Computed values

- NiRhZn6 [Fmmm, #69]: r2SCAN meta-GGA σ_abs/V for a small spherical nanoparticle in water at λ = 400–700 nm 19 μm²/μm³, σ_abs/V for a small spherical nanoparticle in water at λ = 700–1350 nm 3.8 μm²/μm³